Ti substituting for Al at the (211) twin boundary in θ-CuAl2, boundary loaded with 1.36 solute atoms per nm² / RPBE (remark: not checked against measurements; may include another fault beside the boundary) / E$_{seg}$ at the most stable site vs. the same site type in bulk CuAl$_{2}$ (negative if bound): -0.54 eV